lanthanum indium selenide (LaIn2Se4) [#166] was studied in rev-vdW-DF2, where its formation energy per atom equals -0.93 eV atom⁻¹. Within DFT (r2SCAN), the (211) face of niobium iron phosphide (Nb4FeP) [#124] is found to have a work function φ of 4.12 eV. The (100) face of tantalum tungsten boride (Ta2WB2) [#127] was studied in DFT (r2SCAN), where its surface energy equals 3.93 J m-2. tantalum iron boride (TaFe2B2) [#26] was studied in DFT (r2SCAN), where its bulk modulus B equals 249 GPa. Within DFT (r2SCAN), the (2-1-11) surface of Zr6N [P-31m] is found to have a work function φ of 3.66 eV. Within hybrid DFT (HSE06), RuTeSe [#198] is found to have a calculated energy gap of 1.19 eV. The (110) face of magnesium iridium aluminum boride (Mg2Ir5AlB2) [#127] was studied in DFT (r2SCAN), where its surface energy equals 2.21 J m-2. gold tungsten oxide (Au2WO4) [#2] (element: W) was studied in r2SCAN, with a core hole, where its mean W 4f7/2 BE (with core hole) equals 34.05 eV and its ΔE_B of W 4f7/2 (max − min over sites) equals 0.18 eV. Measurements on La2Pd2O5 (P42/m) find a density of 7.555 g/cm³ (powder, X-ray). Within hybrid DFT (HSE06), La2Pd2O5 [P42/m] is found to have a calculated minimum vertical gap between the valence and conduction bands of 3.01 eV, a ρ_calc of 7.54 g/cm^3 and an E_hull (compound itself excluded from the hull) of -56 meV/atom. Within r2SCAN, against HSE06's band edges, P_S in copper cadmium aluminum sulfide (CuCdAlS3) [#8] is found to have an energy separation between the deepest defect level and the nearest band edge of 0.93 eV, an acceptor ionization energy of 1.00 eV, a classical capture barrier of 0.94 eV and an acceptor-related emission peak energy of 0.82 eV. Within DFT (r2SCAN), hcp Y [P63/mmc] is found to have a largest atomic magnetic moment of 0.41 μ_B, a volume magnetization μ_0M of 0.24 T, an absolute spin polarisation at the Fermi level of 8 % and a magnetic energy difference ΔE = E_other − E_FM (lowest-energy other order) of 6 meV per magnetic atom. Within DFT (r2SCAN), sodium nickel oxide (NaNi3O4) [#2] is found to have a Wulff shape elongation of 1.03, an equilibrium morphology flatness of 1.12, a percentage of total facet area from the dominant form in the equilibrium morphology of 36 %, a mean specific surface energy of the Wulff polyhedron of 0.767 J m-2, a 5 nm particle formation energy of -1.189 eV atom⁻¹ and a sphericity of the Wulff shape of 0.80.